Calculated properties

crystal; symmetry; functional; density [g/cm³]; energy above competing phases [meV/atom]; states at Fermi level [per eV per atom]
Sm4RhSn4; C2/m; DFT (PBEsol); 8.41; 20; 0.61